Formula; Symmetry; Method; Effective mass of electrons [m₀]
Na2Mn2O3; P43212; r2SCAN+U; 0.48
CaCr2InO8; I-4m2; r2SCAN+U; 2.40
B3H3O7Zn; P21/c; DFT-r2SCAN; 0.58
K3SbTe3; P213; r2SCAN+rVV10; 5.20
hübnerite (manganese tungsten oxide); -; r2SCAN+U; 3.80
CsK2O2Pd; Pnnm; r2SCAN+rVV10; 9.80
Ba2F8NpTl; I-4m2; DFT-r2SCAN; 4.10
GeSi3; P-4m2; DFT-r2SCAN; 0.36
Cs3Tb2DyTe6; C2/m; r2SCAN+rVV10; 0.45
Cl2F4K2Mn; I4/mmm; r2SCAN+U; 2.00
HTeY; P-6m2; DFT-r2SCAN; 0.59
Y4MgV3O12; P-1; r2SCAN+U; 15.00
Ge3O8Zn2; C2/m; DFT-r2SCAN; 0.30
Rb3Ca2Br6F; I4/mmm; r2SCAN+rVV10; 0.40
Ba(ClO4)2·3H2O; P63/m; DFT-r2SCAN; 0.56
ZnIn2O4 (zinc indate); Pnma; DFT-r2SCAN; 0.24
BrCl5Cs2Hf; I4mm; r2SCAN+rVV10; 2.10
FrCmTe2; R-3m; r2SCAN+rVV10; 0.53
AgO6WZn2; P21/c; DFT-r2SCAN; 1.50
CaO4Y2; Fd-3m; DFT-r2SCAN; 0.73
Ca2InLiO4; P2/m; DFT-r2SCAN; 0.38
Br6HgPaSr; P-31c; r2SCAN+rVV10; 25.00
Na4Tl3AgO8; C2/m; DFT-r2SCAN; 2.00
Ag2BaF2S2Sr; P4mm; DFT-r2SCAN; 0.42
O5RuS; C2/c; DFT-r2SCAN; 0.80
Pr2TmCuS5; Cmc21; DFT-r2SCAN; 1.50
FO7Ta3; Cmmm; DFT-r2SCAN; 0.50
C6H3ClN2O4; P212121; r2SCAN+rVV10; 5.20
Ba3S5Si; I4/mcm; r2SCAN+rVV10; 1.20
C2H12Cl6N6Sn; C2/c; r2SCAN+rVV10; 1.40
H2INa3; Immm; DFT-r2SCAN; 0.48
KO5VZr; C2/c; DFT-r2SCAN; 1.30